Simulation summary

| Crystal | Symmetry | Case | Method | Surface energy [J/m2] |
|---|---|---|---|---|
| rutile-type iridium oxide(1 0 1) slab | - | O-terminated, with Ir beneath | r²SCAN | 2.00 |
| barium metatantalate(0 0 1) slab | No. 51 | terminated by 2 O, with Ta2O2 beneath | r²SCAN | 1.09 |
| SnGaPt2(0 0 1) slab | No. 11 | Sn-terminated, with 2 Pt beneath | r²SCAN | 1.00 |
| Sn2AuLi2(1 0 1) slab | No. 141 | Li-terminated, with Au beneath | r²SCAN | 0.67 |
| orthorhombic magnesium germanium nitride(1 1 0) slab | - | MgN-terminated, with Mg beneath | r²SCAN | 2.37 |
| Sc6CP2Se3(1 0 0) slab | No. 12 | ScPSe-terminated, with Sc beneath | r²SCAN | 0.57 |
| Pd2NpSi2(1 0 3) slab | No. 139 | Pd-terminated, with Si beneath | r²SCAN | 1.35 |
| Al5C3N(10-10) slab | No. 194 | Al3C2-terminated, with Al4C2N2 beneath | r²SCAN | 1.82 |
| TaSe2 | R-3m | (10-110) surface, ending in half a plane of Se over Ta | r²SCAN+rVV10 | 0.35 |
| Ga2SrSb2(10-14) slab | No. 166 | Ga-terminated, with SrSb2 beneath | r²SCAN+rVV10 | 0.44 |
| filled β-Mn-type Pd2Mo3N(1 0 0) slab | - | terminated by a half layer of MoN, with Pd beneath | r²SCAN | 2.75 |
| Ru2WMg(1 0 0) slab | No. 225 | terminated by a half layer of Ru, with MgW beneath | r²SCAN | 3.03 |
| Mo3Al8 | C2/m | (31-2) surface, ending in Mo3Al8 over Mo3Al8 | r²SCAN | 1.88 |
| CeIr2Si2 | I4/mmm | (103) surface, ending in Ir over Si, pattern: 2 of 2 that end so | r²SCAN | 1.67 |
| hexagonal Laves phase Cr2Ta(10-10) slab | - | Ta2Cr-terminated, with 2 Cr beneath | r²SCAN | 3.50 |
| UNd2S5(0 1 1) slab | No. 62 | Nd-terminated, with S beneath | r²SCAN | 0.68 |